Simulation summary

Compound & Space group & Case & Theory & Remark & Result \\
\hline
Ta2MgO6 & Pbcn, #60 & Cl_{O}, defect on 8d at 0.08, 0.12, 0.59, under the growth conditions where it forms most easily & r2SCAN with HSE06 band edges & further charges may be stable & formation energy with Fermi level in mid gap 0.68 eV \\
Na2MgPaSe4 & P2/m & - & r2SCAN+rVV10 & - & mean Bader basin volume (Na) 9.5 Å³; mean Bader basin volume (Mg) 6.4 Å³; mean Bader basin volume (Pa) 21.0 Å³; mean Bader basin volume (Se) 37.7 Å³ \\
β′-NbRu (111)/rhombohedral SrCN2 (01-12) stack & - & - & r2SCAN+rVV10 & - & interface dipole 1.64 eV \\
IrTiSc & Pnma, #62 & 193Ir Mössbauer spectrum & r²SCAN & - & quadrupole splitting (Ir) 4.54 mm/s; field gradient Vzz (Ir) 28.8 ×10²¹ V/m²; field gradient's asymmetry (Ir) 0.36 \\